DFT results

With DFT-LDA, we obtain for a neutral Al vacancy (next to 8 Al, 1 Nb and 3 Ti) in monoclinic Al6NbTi in C2/m (24-atom cell, from the pure elements) (remark: doubtful: it includes the strain energy of another functional's geometry) a defect formation energy of 2.89 eV.
With MACE-MPA-0 (machine-learned potential), we obtain for a neutral N interstitial in GaAl3N4 in P-42m (under -3% of biaxial strain in the (001) plane, 32-atom cell, from the pure elements) a defect formation energy of 4.34 eV.
With GGA-PBE, we obtain for a neutral Nb vacancy in rhombohedral NbTaLi2O6 in R3 (40-atom cell, from the pure elements) a defect formation energy of 17.04 eV.
Calculations on neutral antisite Se on the W sublattice (site 2 of 2) in orthorhombic MoW2NbSe8 in Pmm2 (24-atom cell, from the pure elements) with MACE-MPA-0 (machine-learned potential) (remark: doubtful: it includes the strain energy of another functional's geometry) yield a defect formation energy of 3.81 eV.
Calculations on a neutral Zr vacancy (site 2 of 2) in tetragonal Zr2GeSiO8 in I-4 (24-atom cell, from the pure elements) with GGA-PBEsol yield a defect formation energy of 16.77 eV.
Calculations on a neutral F interstitial in zinc telluride (32-atom cell, from the pure elements) with GGA-PBE yield a defect formation energy of -1.61 eV.
Calculations on a neutral Se vacancy in monoclinic SnGeS2Se2 in C2/m (36-atom cell, from the pure elements) with PET-OMAD-S+D3(BJ) (machine-learned potential) yield a defect formation energy of 1.13 eV.
Calculations on a neutral Ni vacancy in tetragonal Al2NiCo in P4/mmm (32-atom cell, from the pure elements) with GGA-PBE yield a defect formation energy of 1.11 eV.
Calculations on a neutral As vacancy in tetragonal gallium(III) arsenide in I-4m2 (under +1% of biaxial strain in the (001) plane, 32-atom cell, As-rich) with PET-MAD-S 1.6 (machine-learned potential) yield a defect formation energy of 3.55 eV.
Calculations on a neutral Pd vacancy in hexagonal iron palladium in P63/mmc (36-atom cell, Fe-rich) with GGA-PBEsol yield a defect formation energy of 2.07 eV.
With MACE-MPA-0 (machine-learned potential), we obtain for neutral antisite Hg on the S sublattice in trigonal Hg3STe2 in P3m1 (24-atom cell, from the pure elements) a defect formation energy of 0.97 eV.
With GGA-PBEsol, we obtain for a neutral O vacancy in SbFeO3 in R3m (30-atom cell, from the pure elements) (remark: doubtful) a defect formation energy of 3.23 eV.